charge-compensated Al/Gd co-doped polar orthorhombic ZrO2 (Pca2_1) with Al on 6.25% and Gd on 6.25% of cation sites and vacancies on 3.12% of O sites, fully relaxed, one Zr28Al2Gd2O62 special quasirandom structure (SQS), single-domain, x_1 along the long axis and x_3 along P, with P referenced to fluorite by r2SCAN+rVV10 (remark: not checked against measurements; a more distorted form of the stress-free polar phase is lower) => piezoelectric coefficient d33 -4.7 pm/V, piezoelectric coefficient d31 -3.5 pm/V, piezoelectric coefficient d32 -1.9 pm/V, piezoelectric coefficient d15 -4.0 pm/V, piezoelectric coefficient d24 11.0 pm/V, clamped-film piezoelectric coefficient d33,f along c -6.27 pm/V
S-doped wurtzite Zn0.67Mg0.33O (2.08% anion substitution), zero external stress, random alloy modelled by one Zn32Mg16O47S SQS, no domain walls by r2SCAN+rVV10 (remark: this method missed its lab check) => piezoelectric coefficient d33 15.5 pm/V, piezoelectric coefficient d31 -7.1 pm/V, piezoelectric coefficient d15 -11.2 pm/V, clamped-film piezoelectric coefficient d33,f along c 7.58 pm/V
wurtzite GaN alloyed with In at 33.3% of the cation sites, zero external stress, random alloy modelled by one Ga32In16N48 SQS, no domain walls by DFT-PBEsol (remark: the same calculation in r2SCAN+rVV10 missed its lab check) => piezoelectric coefficient d33 4.2 pm/V, piezoelectric coefficient d31 -2.2 pm/V, piezoelectric coefficient d15 -4.7 pm/V, clamped-film piezoelectric coefficient d33,f along c 2.93 pm/V
wurtzite BeO alloyed with Mg at 8.33% of the cation sites, zero external stress, random alloy modelled by one Be44Mg4O48 SQS, no domain walls by DFT (r2SCAN) (remark: not checked against measurements) => piezoelectric coefficient d33 2.1 pm/V, piezoelectric coefficient d31 -0.9 pm/V, piezoelectric coefficient d15 -0.6 pm/V, clamped-film piezoelectric coefficient d33,f along c 1.61 pm/V
wz-GaN:Zn,Ti with 8.33% Zn and 8.33% Ti as percentages of all cation sites, zero external stress, random alloy modelled by one Ga40Zn4Ti4N48 SQS, no domain walls by hybrid DFT (HSE06) (remark: the same calculation in r2SCAN+rVV10 missed its lab check) => piezoelectric coefficient d33 3.3 pm/V, piezoelectric coefficient d31 -1.5 pm/V, piezoelectric coefficient d15 -2.5 pm/V, clamped-film piezoelectric coefficient d33,f along c 2.39 pm/V
Sc-doped wurtzite GaN with Sc on 25% of cation sites, filling adjacent (0001) planes one after another, single-domain configuration, supercell of Ga36Sc12N48, σij = 0 for all components by DFT (LDA) (remark: the same calculation in r2SCAN+rVV10 missed its lab check) => piezoelectric coefficient d33 3.9 pm/V, piezoelectric coefficient d31 -1.8 pm/V, piezoelectric coefficient d15 -8.2 pm/V, clamped-film piezoelectric coefficient d33,f along c 2.62 pm/V
wurtzite AlN with Zn on 12.5% of the cation sites and Sn on 12.5% of the cation sites, stress-free, one quasi-random Al36Zn6Sn6N48 cell, single domain by DFT-PBEsol (remark: the same calculation in r2SCAN+rVV10 missed its lab check) => piezoelectric coefficient d33 6.5 pm/V, piezoelectric coefficient d31 -2.8 pm/V, piezoelectric coefficient d15 -4.3 pm/V, clamped-film piezoelectric coefficient d33,f along c 4.64 pm/V
charge-compensated Gd/Ge co-doped polar orthorhombic ZrO2 (Pca2_1) with Gd on 6.25% and Ge on 3.12% of cation sites and vacancies on 1.56% of O sites, fully relaxed, one Zr29Gd2GeO63 special quasirandom structure (SQS), single-domain, x_1 along the long axis and x_3 along P, with P referenced to fluorite by DFT (LDA) (remark: not checked against measurements; functionals disagree widely) => piezoelectric coefficient d33 -3.7 pm/V, clamped-film piezoelectric coefficient d33,f along c -4.75 pm/V